When Cd1 Mg1 Se2 (space group P3m1, No. 156) is calculated with r2SCAN and r2SCAN+rVV10, the refractive index n$_{⊥}$ for polarisation normal to c is 2.271 and the index of refraction for c-polarized light is 2.273.
We ran r2SCAN on Al1 Cs1 O4 Si1 (space group Pna2$_{1}$, No. 33) and found that its refractive index n$_{a}$ (E ∥ a) is 1.585, its refractive index n$_{b}$ (E ∥ b) is 1.585 and its index of refraction for c-polarized light is 1.585. When Al1 Cs1 O4 Si1 (phase not stated) is measured, the refractive index is 1.574 (at 589 nm) and the refractive index is 1.574 (at 589 nm, optically isotropic).
We ran r2SCAN and r2SCAN+rVV10 on Se1 Te1 Zn2 (space group P3m1, No. 156) and found that its refractive index n$_{⊥}$ for polarisation normal to c is 2.648 and its index of refraction for c-polarized light is 2.681.
We ran r2SCAN on Mg1 S2 Zn1 (space group Cm, No. 8) and found that its refractive index n for polarisation along θ = 9° from z, φ = 180° from x is 2.105, its refractive index n$_{b}$ (E ∥ b) is 2.133 and its refractive index n for polarisation along θ = 81° from z, φ = 0° from x is 2.145.
We ran r2SCAN on Cd1 Cu2 S1 Se3 Si1 (space group Cm, No. 8) and found that its refractive index n for polarisation along θ = 72° from z, φ = 180° from x is 2.786, its refractive index n$_{b}$ (E ∥ b) is 2.844 and its refractive index n for polarisation along θ = 18° from z, φ = 0° from x is 2.849.
When Hg1 Rb6 Se4 (space group P6$_{3}$mc, No. 186) is calculated with r2SCAN and r2SCAN+rVV10, the refractive index n$_{⊥}$ for polarisation normal to c is 1.964 and the index of refraction for c-polarized light is 1.987.
We ran r2SCAN and r2SCAN+rVV10 on Al4 In1 Sb5 (space group Imm2, No. 44) and found that its refractive index n$_{a}$ (E ∥ a) is 3.286, its refractive index n$_{b}$ (E ∥ b) is 3.296 and its index of refraction for c-polarized light is 3.288.
When Al2 In1 Sb3 (space group Cc, No. 9) is calculated with r2SCAN, the refractive index n for polarisation along θ = 39° from z, φ = 180° from x is 3.349, the refractive index n$_{b}$ (E ∥ b) is 3.363 and the refractive index n for polarisation along θ = 51° from z, φ = 0° from x is 3.373.
We ran r2SCAN on strontium aluminate (SrAl$_{2}$O$_{4}$) (space group Ama2, No. 40) and found that its refractive index n$_{a}$ (E ∥ a) is 1.659, its refractive index n$_{b}$ (E ∥ b) is 1.663 and its index of refraction for c-polarized light is 1.656. In the lab, SrAl2O4 (P21) shows a refractive index of 1.649 (at 589 nm, least principal value) and a refractive index of 1.663 (at 589 nm, greatest principal value).
We ran r2SCAN on Rb(HF)(H2PO4) (space group Pna21) and found that its refractive index n$_{a}$ (E ∥ a) is 1.473, its refractive index n$_{b}$ (E ∥ b) is 1.485 and its index of refraction for c-polarized light is 1.445.
We ran r2SCAN and r2SCAN+rVV10 on AgIn5Se4S4 (space group P-42m) and found that its refractive index n$_{⊥}$ for polarisation normal to c is 2.571 and its index of refraction for c-polarized light is 2.552.
When Ag2 O6 Te1 Ti1 (space group R3, No. 146) is calculated with r2SCAN, the refractive index n$_{⊥}$ for polarisation normal to c is 2.305 and the index of refraction for c-polarized light is 2.175.
We ran r2SCAN and r2SCAN+rVV10 on In5P3S3 (space group Pmm2) and found that its refractive index n$_{a}$ (E ∥ a) is 2.720, its refractive index n$_{b}$ (E ∥ b) is 2.664 and its index of refraction for c-polarized light is 2.678.
When Ba1 Be1 F1 O4 P1 (space group Cc, No. 9) is calculated with r2SCAN, the refractive index n for polarisation along θ = 2° from z, φ = 180° from x is 1.644, the refractive index n$_{b}$ (E ∥ b) is 1.645 and the refractive index n for polarisation along θ = 88° from z, φ = 0° from x is 1.647. In experiments on Ba1 Be1 F1 O4 P1 (babefphite, I41/amd), the refractive index is 1.629 (at 589 nm, in the basal plane).
We ran r2SCAN on Ag4 Cd1 S7 Si2 (space group Cc, No. 9) and found that its refractive index n$_{b}$ (E ∥ b) is 2.405, its refractive index n for polarisation along θ = 58° from z, φ = 180° from x is 2.424 and its refractive index n for polarisation along θ = 32° from z, φ = 0° from x is 2.491.
When As1 K1 Zn1 (space group P-6m2, No. 187) is calculated with r2SCAN, the refractive index n$_{⊥}$ for polarisation normal to c is 3.215 and the index of refraction for c-polarized light is 2.015.
We ran r2SCAN on WMoS4 (space group Cmm2) and found that its refractive index n$_{a}$ (E ∥ a) is 3.725, its refractive index n$_{b}$ (E ∥ b) is 2.305 and its index of refraction for c-polarized light is 3.696.
When Ba7 Cl2 F12 (space group P-6, No. 174) is calculated with r2SCAN, the refractive index n$_{⊥}$ for polarisation normal to c is 1.603 and the index of refraction for c-polarized light is 1.606.
We ran r2SCAN on Ca2InAlS5 (space group Cmc21) and found that its refractive index n$_{a}$ (E ∥ a) is 2.371, its refractive index n$_{b}$ (E ∥ b) is 2.345 and its index of refraction for c-polarized light is 2.324.
When Cu2MoSe4 (space group I-42m) is calculated with r2SCAN and r2SCAN+rVV10, the refractive index n$_{⊥}$ for polarisation normal to c is 2.994 and the index of refraction for c-polarized light is 2.596.
When lithium barium orthosilicate (Li$_{2}$BaSiO$_{4}$) (space group P6$_{3}$cm, No. 185) is calculated with r2SCAN, the refractive index n$_{⊥}$ for polarisation normal to c is 1.706 and the index of refraction for c-polarized light is 1.710.
When Cu4 Te4 Zr1 (space group I-42m, No. 121) is calculated with r2SCAN and r2SCAN+rVV10, the refractive index n$_{⊥}$ for polarisation normal to c is 3.202 and the index of refraction for c-polarized light is 3.249.
When brushite CaHPO$_{4}$·2H$_{2}$O is calculated with r2SCAN, the refractive index n for polarisation along θ = 27° from z, φ = 180° from x is 1.568, the refractive index n for polarisation along θ = 63° from z, φ = 0° from x is 1.572 and the refractive index n$_{b}$ (E ∥ b) is 1.579. As measured, it has a refractive index of 1.546 (brushite, at 589 nm, single listed index).
When Li8 N2 Te1 (space group I4$_{1}$md, No. 109) is calculated with r2SCAN, the refractive index n$_{⊥}$ for polarisation normal to c is 2.343 and the index of refraction for c-polarized light is 2.338.